Computed values

crystal  space group  system  functional  remark  result
CoSi  P213  free-standing 1.1 nm thick (100) film, 20 atomic layers, both faces Co/Si-terminated and cut 1.32 Å above the next Co/Si layer, 300 K, current along the less conductive in-plane <100> axis, by projection on atomic spheres  r2SCAN meta-GGA  magnetic here, unlike the bulk, perhaps spuriously; functionals differ widely on its moments  share of the ballistic conductance (layer 19 from the top, Co) 11.5 %; share of the ballistic conductance (layer 20 from the top, Si) 1.7 %
bare Cu(111) slab  -  reaction Hf(OtBu)4 → C16H35HfO4* + H* (by C-H scission; Hf(OtBu)4 = tetrakis(tert-butoxo)hafnium) at a full inhibitor layer of pyridine (bound by pyridine → C5H4N* + ½ H2; 4.7 per nm²), 1.48 nm² slab cell, gas phase at 10 Pa  transition-state theory on r²SCAN+rVV10  not checked against measurements; a higher saddle may lie on the way; the inhibitors move aside, over an unknown barrier; with estimated vibrations  Arrhenius activation energy of the reaction from the adsorbed state (250 °C) 3.03 eV; log10 of the prefactor of the reaction from the adsorbed state in s⁻¹ (250 °C) 11.6; log10 of the rate constant of the reaction from the adsorbed state in s⁻¹ (250 °C) -17.6; log10 of the reverse rate constant in s⁻¹ (250 °C) 9.7; log10 of the reaction probability per collision (250 °C) -31.1
RhAl (CsCl prototype), Σ3 (111)[1-10] symmetric tilt grain boundary, W on Rh site  -  one solute per 0.61 nm² of boundary area  DFT (PBEsol)  not checked against measurements; the fracture surfaces are metastable  Rice-Wang change in the work of separation per solute atom (negative if embrittling) (solute at its most stable site on either fracture surface) 0.19 eV
CH3NC(CH3)NCH2 on the Al/Ni-terminated (110) surface of NiAl  -  -  optB88-vdW//rev-vdW-DF2  the same calculation in rev-vdW-DF2 missed its lab check on binding energies  harmonic free energy of adsorption at 10 Pa (200 °C) -0.92 eV; harmonic free energy of adsorption at 10 Pa (300 °C) -0.61 eV; harmonic free energy of adsorption at 10 Pa (400 °C) -0.31 eV
a-In–Ga–Zn–O with cation ratio In:Ga:Zn = 4:1:1  -  In atom (bonded to 5 O and 1 H; to 6 O without the defect; 2.30 Å from the defect) at an O vacancy holding one H (charge +1; as H on metal; the missing O was bonded to 4 In; nearest metals In at 2.0 Å, In at 2.3 Å, In at 2.6 Å, In at 2.6 Å and In at 3.5 Å)  LAK on r²SCAN geometries  such values missed their lab check, which had only other elements; a learned potential made the glass  quadrupole coupling C_Q of ¹¹⁵In 121 MHz
cubic GaAs  F-43m  substitutional Cd on the Ga site at the (111) intrinsic stacking fault, in the q = -1 charge state  r²SCAN (VASP)  -  Bader charge of Cd (on the site nearest the fault plane) 0.5 e; shortest Cd-As distance (on the site nearest the fault plane) 2.587 Å; displacement of Cd off its site (on the site nearest the fault plane) 0.02 Å; Bader charge of Cd (far from the fault) 0.5 e; shortest Cd-As distance (far from the fault) 2.578 Å; displacement of Cd off its site (far from the fault) 0.00 Å
HCl adsorbed on InP(100)-(2×2), ending in P dimers with one H each  -  coverage 0.72 per nm², intact  RPBE-D3//r²SCAN+rVV10  not checked against measurements  adsorption energy (negative if bound) -0.37 eV
F-adsorbed bcc Mo(211), 1 F atom per simulation cell  -  146 Å² surface supercell  PBEsol + Boltzmann transport  the same calculation in r2SCAN missed its lab check  diffuseness 1 - p of electron scattering (share of drift momentum lost, 0 if specular) 0.505; added resistivity times thickness per surface of a thick film (averaged over current directions) 5.62 μΩ cm nm; added resistivity times thickness per surface of a thick film (current along [1-1-1]) 4.77 μΩ cm nm; added resistivity times thickness per surface of a thick film (current along [01-1]) 6.48 μΩ cm nm; diffuse-scattering cross-section per defect 11.4 Å²; rise in resistivity times thickness over the clean surface's, scaled to one defect per nm² 1.27 μΩ cm nm
Si–Sn hydrolysis (cluster: SiH3-SnH3, model for: SiGeSn, reagent and solvent: water)  -  in neat water with 3 additional explicit waters, direct route without adduct formation  PBE0-D3(BJ)/SMD//B3LYP-D4  this method missed its lab check  Gibbs energy barrier at 25 °C (largest rise from the reactants or any minimum reached first) 73.8 kJ/mol; log10 of the Eyring rate per bond in s⁻¹ (25 °C, in pure water) -0.1
monoclinic HfO2  -  defect pair of In at the Hf position and an O vacancy, charge -2, spin 1/2, on the O site with 3 Hf at a mean 2.08 Å, about C1 symmetry, nucleus: O with 3 Hf at 2.04 to 2.14 Å, 3.78 Å from the atom with the most spin  r²SCAN on HSE06 geometries  in a test radical the isotropic part was over 25% off the all-electron value  isotropic ¹⁷O hyperfine coupling a -10.1 MHz; axial ¹⁷O hyperfine coupling b (A∥ = a + 2b) -1.23 MHz
alpha-quartz SiO2  P3221  defect pair of an O vacancy and a Si vacancy, charge +1, spin 1/2, about C1 symmetry, nucleus: O with 2 Si at 1.71 to 1.72 Å, part of the defect, 2.93 Å from the atom with the most spin  HSE06 hybrid DFT  this charge is never the stable one  isotropic ¹⁷O hyperfine coupling a -0.86 MHz; axial ¹⁷O hyperfine coupling b (A∥ = a + 2b) -1.16 MHz; quadrupole coupling eQVzz/h of ¹⁷O -7.97 MHz; field-gradient asymmetry η 0.11; net spin on the atom (in its Voronoi cell) 0.005 electrons; net p spin on the atom (in its PAW sphere) 0.004 electrons
interstitial Cl in a-InGaZnO4 cooled at a rate of 3 K ps⁻¹  -  site that at charge -1 holds Cl as chloride bridging one Ga cation at 2.56 Å and two Zn cations at 2.78 and 2.79 Å, Fermi energy at the conduction band bottom, half of one Cl2 molecule as reference  HISS  a learned potential made the glass; not checked against measurements; one site in one model  formation energy (charge -1) -1.11 eV
bare TiN(100) slab  -  reaction [CH3S]* + MoCl5 → Cl* + [CH3S]MoCl4* at a full inhibitor layer of methanethiol (bound by MeSH → CH3S* + ½ H2; 6.2 per nm²), less one molecule per cell,, 1.78 nm² slab cell, gas phase at 10 Pa  transition-state theory on r²SCAN+rVV10  not checked against measurements; from a constrained structure, not a true saddle; its electronic state is in doubt; the adsorbed precursor is ionized, so this holds only at about one per cell; the top may be a constrained point on the way into the layer; with estimated vibrations  log10 of the prefactor of the reaction from the adsorbed state in s⁻¹ (400 °C) 12.2; log10 of the rate constant of the reaction from the adsorbed state in s⁻¹ (400 °C) 10.7
amorphous Si3N4 with surface densities of 4.3 NH2 and 4.3 NH per nm²  -  reaction N-H* + Ru(EtCp)2 → N-Ru(EtCp)* + EtCpH (Ru(EtCp)2 = bis(ethylcyclopentadienyl)ruthenium) at a full inhibitor layer of butanal (bound by butanal → C4H8O*; 0.9 per nm²), 1.16 nm² slab cell, gas phase at 10 Pa  transition-state theory on rev-vdW-DF2//r²SCAN+rVV10  not checked against measurements; its edge-sharing tetrahedra may be unusually reactive; one patch of a glass that a learned potential made; the slab has a lower form; with estimated vibrations  log10 of the net rate per site in s⁻¹, ignoring competing reactions (150 °C) -19.0; log10 of the net rate per site in s⁻¹, ignoring competing reactions (250 °C) -15.6; log10 of the net rate per site in s⁻¹, ignoring competing reactions (350 °C) -13.3
BN* → B* + N* on Si-terminated CoSi2(111)  -  -  harmonic transition-state theory on optB88-vdW//rev-vdW-DF2  the same calculation in rev-vdW-DF2 missed its lab check on barriers; the surface itself rearranges; the saddle has no imaginary mode on a rigid slab  log10 of the backward rate constant in s⁻¹ (300 °C, per site at unit coverages) 10.0
isolated neutral Zr–Ru atom pair  -  energetically lowest electronic state obtained  scalar-relativistic r²SCAN  -  energy of the next electron configuration found above the lowest (0.3 Å apart) 0.36 eV; energy of the next electron configuration found above the lowest (0.35 Å apart) 0.50 eV; energy of the next electron configuration found above the lowest (0.4 Å apart) 0.02 eV; energy of the next electron configuration found above the lowest (0.45 Å apart) 0.27 eV; energy of the next electron configuration found above the lowest (0.5 Å apart) 0.10 eV; energy of the next electron configuration found above the lowest (0.6 Å apart) 0.33 eV
thermal ALD of RhSi on silicon-terminated RhSi(011) (MnP structure type, b < a < c) with RhH(PF3)4 as the precursor followed by SiH3N(CH3)2 as the co-reactant  -  doses: 10 Pa for 2 s then 100 Pa for 10 s, with 5 s purges  a mean-field microkinetic model on r²SCAN+rVV10//rev-vdW-DF2 (worse than guessing on published processes)  this model missed its lab check; growth from the precursor alone may be false; saturation is unsure, as dense layers rebuild the surface; self-limited growth, with solid SiP favoured; not yet steady  net Rh growth per cycle (400 °C) 0.16 atoms/nm²; net Si growth per cycle (400 °C) 0.22 atoms/nm²
reaction chd* → cyclo[CH2CHCHCHCHCH]* + H* on Si-terminated Mo3Si(110)  -  chd: 1,3-cyclohexadiene  harmonic transition-state theory on RPBE//rev-vdW-DF2  -  log10 of the forward rate constant in s⁻¹ (200 °C) 4.8; log10 of the forward rate constant in s⁻¹ (300 °C) 6.2; log10 of the forward rate constant in s⁻¹ (400 °C) 7.2; log10 of the backward rate constant in s⁻¹ (300 °C, per site at unit coverages) 8.7; log10 of the reaction probability per collision from the gas (300 °C) -11.6
otherwise H-terminated Si(001)-2×1  -  band of the symmetric C-H stretch of CH3 bonded to Si (one mode per cell) at the reacting site after the step SiH3CH3(g) → SiH2CH3* + H* (at the two atoms of one dimer (bare Ge and bare Ge)), 2.4 nm² per periodic cell  DFT (PBEsol)  the product may have lower forms  harmonic wavenumber 2954 cm-1
breakup of free CHF2CF2CHF2⁻ (a cluster of weakly interacting fragments) into the CHF2CFCHF2⁻ anion and neutral F  -  parent molecule: 1,1,2,2,3,3-hexafluoropropane  ωB97M-V//ωB97X-D3(BJ)  not checked against measurements; the ion is at best metastable  dissociation energy at 0 K 2.88 eV
a-In–Ga–Zn–O with cation ratio In:Ga:Zn = 1:1:4  -  Zn atom (with a share of the trapped electrons; neighbours O at 1.92, 1.98 and 2.05 Å; nearest metal In at 2.58 Å; 2.47 Å from the defect) at interstitial H (charge -1; as a hydroxyl; nearest metals Zn at 2.4 Å, Zn at 2.5 Å, Ga at 2.5 Å, Ga at 2.8 Å and In at 3.2 Å)  HSE06 ΔSCF on r²SCAN geometries  not checked against measurements; a learned potential made the glass; it may ionize in a larger cell; metals trap two of the electrons, and in HSE06 such forms are almost never as stable as charge +1; includes a lasting rearrangement of the glass; without the cell's charged background, about 0.2 eV higher per unit of positive charge  core-level Zn 2p binding-energy shift (relative to its element's mean in the defect-free film) -0.24 eV
amorphous gallium-zinc oxide (1:5 Ga:Zn)  -  Zn atom (bonded to 4 O; 3.76 Å from the defect) at an O vacancy holding one H (charge +1; as H on metal; the missing O was bonded to 4 Zn; nearest metals Zn at 1.8 Å, Zn at 1.9 Å, Zn at 1.9 Å, Zn at 2.7 Å and Ga at 3.8 Å)  LAK on r²SCAN geometries  such values missed their lab check; a learned potential made the glass; the sign means little, as η is near 1  quadrupole coupling C_Q of ⁶⁷Zn -24.7 MHz
anatase TiO2  I41/amd  defect pair of F at the O position and Y at the Ti position, charge 0, atom: F with 2 Ti at 2.15 to 2.17 Å, 1 Y at 2.25 Å and 6 O at 2.67 to 2.73 Å, part of the defect  r2SCAN meta-GGA  -  Bader charge of F (ground state) -0.80 e
cubic CaF2  Fm-3m  Ge at the Ca position  r²SCAN with HSE06 band edges  a charge may not be stable; an unsure finite-size correction; the host's gap may be too narrow  transition level above valence band (-3/-4) 9.19 eV; transition level below conduction band (-3/-4) 0.26 eV
the reaction O2* → 2 O* on Ir(111) precovered with 1.9 (MeCp) per nm²  -  1.61 nm² cell  optB88-vdW//rev-vdW-DF2  not checked against measurements  reaction energy (each species adsorbed separately) -2.26 eV
Ruddlesden-Popper Sr3Ti2O7  -  (001) film clamped to the lattice of SrVO3, space group Ccce  r²SCAN+rVV10  not checked against measurements  mean bond length of Sr 2.671 Å; shortest bond of Sr 2.490 Å; effective coordination number of Sr 9.8; largest displacement of Sr from its ideal site 0.04 Å; mean bond length of Ti 1.933 Å; shortest bond of Ti 1.911 Å
reaction Mo((CH3)3CN)* → Mo* + (CH3)3CN* on Si-terminated hexagonal MoSi2(10-11)  -  -  RPBE//rev-vdW-DF2  the saddle has no imaginary mode on a rigid slab; the barrier may be too low, as DFT didn't follow the whole path  activation barrier from the adsorbed reactant 1.12 eV
Si2N2O  -  O PKA, sinoite-type, a > b > c, coordinated by 2 Si, 200-atom cell, T = 0 K, initial velocity along [0.31 -1 -0.4], 80° from a bond vector toward a neighbor, aimed to miss the N atom 4.1 Å ahead by 0.8 Å, one run at a recoil energy of 13.1 eV  r²SCAN molecular dynamics  -  number of vacant N sites left 0.00; number of vacant O sites left 1; number of vacant Si sites left 0.00; number of atoms left out of place (interstitial, shifted or on another element's site) 1; number of atoms that took a like atom's site 0.00; final distance of the struck atom from its site 4.1 Å
gaseous GeCpMe3  -  -  PBE0-D3(BJ)  -  shortest Ge-C distance (centre to ligand) 1.951 Å; longest Ge-C distance (centre to ligand) 3.609 Å; intrinsic atomic orbital charge on the central Ge 1.04 e; Bader charge on the central Ge 1.60 e
polar Pca2₁ phase of ZrO2 with 3.12 cat.% Ca and compensating vacancies on 1.56% of O sites  -  (111)-oriented film at +1% epitaxial strain, biaxial, one Zr31CaO63 special quasirandom structure, uniform switching through the t-phase  r2SCAN meta-GGA  not checked against measurements  switching barrier 25.4 meV per formula unit; energy of the reversed state relative to the start, with the dopants left in place 10.5 meV per formula unit; spontaneous polarization (half the charge switched along c) 44.2 μC/cm²
gaseous SiF3(OiPr)  -  name: trifluoro(isopropoxy)silane  ωB97X-D3(BJ)  -  Si-F distance (center to ligand) 1.573 Å; Si-O distance 1.598 Å; smallest F-Si-F angle 106 degrees; largest F-Si-F angle 109 degrees; smallest F-Si-O angle 109 degrees; largest F-Si-O angle 113 degrees
amorphous In-Ga-Zn oxide (In:Ga:Zn = 1:4:1)  -  O atom (bonded to 1 In and 2 Ga; 2.79 Å from the defect) at an O vacancy (charge +2; the missing O was bonded to 1 In and 2 Ga; nearest metals In at 2.2 Å, Ga at 2.7 Å, Ga at 2.8 Å, In at 3.3 Å and Ga at 3.5 Å)  r2SCAN meta-GGA  such values missed their lab check; a learned potential made the glass; the sign means little, as η is near 1  quadrupole coupling C_Q of ¹⁷O -5.03 MHz; field-gradient asymmetry η 0.97